Calculated properties

| formula | space group | functional | vibrational contribution to the free energy at 50 K [meV atom⁻¹] | vibrational contribution to the free energy at 100 K [meV atom⁻¹] | vibrational contribution to the free energy at 200 K [meV atom⁻¹] | vibrational contribution to the free energy at 298 K [meV atom⁻¹] | vibrational contribution to the free energy at 600 K [meV atom⁻¹] | vibrational contribution to the free energy at 1000 K [meV atom⁻¹] |
|---|---|---|---|---|---|---|---|---|
| VRhAs | Pnma | r²SCAN | 35 | 33 | 18 | -7 | -128 | -347 |